RhPd₃Cu₂ in P4/mmm, #123 / r²SCAN / average interband contribution to Im(ε) in the 800–2500 nm range 55
NaYIn4S8 in R3m / r²SCAN / CBM effective mass 0.16 mₑ
C12H9BBr6MoN4O2 in P-1 / r2SCAN+rVV10 / magnitude of CQ(B) 1.66 MHz / maximum boron nuclear quadrupole resonance (NQR) frequency 0.862 MHz
EuCrF₆ in Fm3̄m, #225 / r2SCAN+U shifted to the HSE06 gap / long-wavelength index of refraction 1.51 / ε∞ 2.29 / index of refraction n for 589 nm light 1.59 / constringence 5.7 / direct optical absorption onset E_onset at 1 μm⁻¹ 3.14 eV / theoretical absorption threshold measured from the band-gap energy 0.04 eV